DFT results

formula, space group, case, theory, remark, result
Rh, Fm-3m, "cleavage through a sheet of Cr on Rh sites in the (111) plane, 4.0 Cr per nm² or 1 per 4 primitive cells of the plane, neutral cell, cut between atomic planes 2.19 Å apart, with Cr in the crystal before cleaving", r²SCAN, r2SCAN probably overstates the clean faces' magnetism, Bader charge of Cr 1.01 e; shortest Cr-Rh distance 2.675 Å; magnetic moment of Cr 2.60 μB; expansion normal to the sheet 0.02 Å
iridium oxide (IrO2), P42/mnm, Cr_i diffusion, r²SCAN, -, Bader charge of Cr (in the lowest state) 1.61 e; magnetic moment of Cr (in the lowest state) 2.09 μB; relaxation volume (in the lowest state) 12.4 Å³; shortest Cr-O distance (in the lowest state) 1.88 Å